At the PBEsol level, monoclinic Sr4PN3 in Cm shows an E_form of -0.66 eV atom⁻¹. According to SevenNet-0+D3(BJ) (machine-learned potential), SrPdO3 in Cmcm (remark: doubtful: it relaxed to a cell whose proportions differ from the given one's by over 8%) has a G_VRH of 60.20 GPa, a Hill-averaged Young's modulus of 156.1 GPa, a highest Gamma-point phonon wavenumber of the calculated cell of 490.1 cm⁻¹, a ν_VRH of 0.296, a longitudinal acoustic velocity (polycrystalline average) of 5.626 km/s and a speed of sound (shear waves, polycrystal) of 3.028 km/s. According to WC, triclinic SnPb7Si4 in P1 has a density of states N(E) averaged over approximately EF ± 0.4 eV of 0.393 states/eV per atom. At the HSE06 level, VRuCoPt in P-1 shows a mean atomic volume of 12.7 A^3/atom. According to PBEsol, monoclinic Ac2AlInTe4 in Pm has a longitudinal acoustic velocity (polycrystalline average) of 3.408 km/s, a speed of sound (shear waves, polycrystal) of 1.944 km/s and a Debye temperature (elastic) of 203.9 K. At the PET-OMat-S (machine-learned potential) level, tetragonal TaRuCoAl in P4mm shows a bulk modulus of 200 GPa. At the r2SCAN+SOC level, orthorhombic ordered MoAs0.5P0.5 in Pmc21 shows a mean atomic volume of 15.4 A^3/atom. According to HSE06, Zn3PI3 in Pm (-2.4% uniaxial strain along [100]) has a computed band gap Eg of 3.02 eV. According to PBEsol, orthorhombic ordered In0.8Ga0.2N in Immm (remark: without LO-TO splitting) has a highest-frequency Γ mode without LO–TO splitting of 568 cm⁻¹. At the r²SCAN level, monoclinic BeZn2CdSeTe3 in Pm (4 GPa) shows a largest Be–ligand distance in the first coordination shell of 2.443 angstrom and a volume change of -6.446 %. According to r²SCAN, tetragonal Pd6CuNiZn4 in I4/mmm (remark: doubtful: a missing or small moment may come from starting with too little spin, or none) has an E_form of -0.42 eV atom⁻¹. At the r²SCAN level, Na2InGaTe4 in I-4 shows a hole effective mass (harmonic mean over directions) of 0.456 mₑ. At the PET-OMAD-S+D3(BJ) (machine-learned potential) level, tetragonal ordered Mg0.5Zn0.5S in P-4m2 shows an average κL at room temperature of 15.14 W/(m·K), a κL perpendicular to c at room temperature of 16.38 W/(m·K), a phonon thermal conductivity along the c-axis at room temperature of 12.65 W/(m·K) and an orientation-averaged phonon thermal conductivity at room temperature for isotopically pure material of 15.68 W/(m·K). At the r2SCANh level, rhombohedral Ba2PI in R3m shows a computed min. direct gap of 2.206 eV. According to EAM (force field), WPt2Cu in P4/mmm (-1.5% biaxial strain in the (100) plane) (remark: without LO-TO splitting) has a highest-frequency Γ mode without LO–TO splitting of 204 cm⁻¹. At the r2SCAN+D3(BJ) level, triclinic ordered Al2Te0.5S2.5 in P1 (remark: doubtful: it includes the strain energy of another functional's geometry) shows an E_form of -1.14 eV atom⁻¹. According to r2SCAN+D3(BJ)-ATM, Hf2ZrTe4SSe in Cm has a density of states N(E) averaged over approximately EF ± 0.4 eV of 0.191 states/eV per atom and a mixing energy relative to Hf2ZrS5Se and Hf2ZrTe5Se in the Cm structure of 10.18 meV/atom. At the rev-vdW-DF2 level, TeSeO6 in R-3 (-1.2% uniaxial strain along [0001]) shows an E_strained − E_unstrained of 0.930 meV/atom and a uniaxial stress (tension positive) of -2.204 GPa. According to SCAN, Ta4WMo in P4/mmm has a density of states N(E) averaged over approximately EF ± 0.2 eV of 0.955 states/eV per atom. At the HSE06 level, TaZr3 in Pmm2 shows a density of states N(E) averaged over approximately EF ± 0.2 eV of 0.825 states/eV per atom and a mean carrier speed at the Fermi energy of 4.292 10⁵ m/s. At the SevenNet-l3i5+D3(BJ) (machine-learned potential) level, rhombohedral ordered Cd0.6Hg0.4S in R3m (uniaxial strain ∥ [0001]: -3%) shows a lowest ω_opt(Γ) (< 0 if imaginary) of 18.88 cm⁻¹. According to LDA, Cu2CdTiS2Se2 in Fmm2 has an E_form of -0.65 eV atom⁻¹. According to SCAN+rVV10, α-AuO2F6 (3 GPa) has a largest on-site spin moment of 0.439 Bohr magnetons. At the HSE06@PBE level, AlAsO4 in I-4 shows a computed band gap Eg of 6.55 eV.